| formula | symmetry | system | functional | theoretical band gap [eV] |
|---|---|---|---|---|
| Ru2AgCu3 (010) | Amm2 | thickness t = 5.0 Å | HSE06 | 0.00 |
| Mn3B2 (101) | P4/mbm | thickness t = 5.1 Å | HSE06 | 0.00 |
| PbCd2SeTe2 (010) | Cm | thickness t = 4.5 Å | HSE12s | 2.51 |
| PtPdCu2 | Fm-3m | - | r2SCAN | 0.00 |
| VMo3 (010) | Immm | thickness t = 8.7 Å | HSE06 | 0.00 |
| CePdIn4 | Cmcm | (110) surface, 4.4 Å film | r2SCAN | 0.00 |
| TiPt7 | I4/mmm | (100) surface, 5.8 Å film | PBEsol | 0.00 |
| IrRh3 (100) | I4/mmm | thickness t = 5.7 Å | HSE06 | 0.00 |